Computed values

| Crystal | Symmetry | Case | Theory | Remark | Result |
|---|---|---|---|---|---|
| ordered Hf0.5Zr0.5O2 | Cmmm | carbon at the hafnium position | DD-RSH-CAM | - | donor level (+1/0) above Ev 1.68 eV; donor level (+1/0) below Ec 4.77 eV; transition level (0/-2) above Ev 5.16 eV; transition level (0/-2) below Ec 1.30 eV |
| rutile titanium dioxide | - | selenium at the oxygen position | r²SCAN with HSE06 band edges | the host's gap is unsure | transition level (+4/0) above Ev 2.26 eV; transition level (+4/0) below Ec 1.12 eV |